crystal  case  theory  remark  result
slab of Si0.5Ge0.5(100)-(2×1) with one Cl at each end of every surface dimer  one impact of a neutral 50 eV Ar atom, perpendicular impact 0.1 Å from the topmost atom (Cl), trajectory 0.10 Å from Cl at +2.0 Å relative to the top and 0.75 Å from Ge at the top, substrate T = 0 K, depth referenced to the highest host atom, negative values above it  r2SCAN molecular dynamics  the slab is thin for this impact; one trajectory, not a mean  depth of the projectile (at 46.7 fs) -3.24 Å; depth of the projectile (at 71 fs) -3.69 Å; depth of the projectile (at 94.2 fs) -4.13 Å; depth of the projectile (at 117.7 fs) -4.58 Å; depth of the projectile (at 141 fs) -5.03 Å
dimerized Si(100) (2×1) with a single Br chemisorbed on every dimer atom  one impact of a neutral 25 eV Kr atom, 0° incidence (along the normal), aimed 0.1 Å from the top Si atom, passing an Br 2.1 Å above the top at 0.77 Å and an Si at the top at 0.10 Å, slab temperature 0 K, depths from the uppermost host atom, positive into the slab  r2SCAN molecular dynamics  one trajectory, not a mean  depth of the projectile (at 59.9 fs) -3.00 Å; depth of the projectile (at 90.3 fs) -2.77 Å; depth of the projectile (at 215 fs) -2.98 Å; depth of the projectile (at 340.5 fs) -3.74 Å; depth of the projectile (at 424.5 fs) -4.40 Å; depth of the projectile (at 550.5 fs) -5.82 Å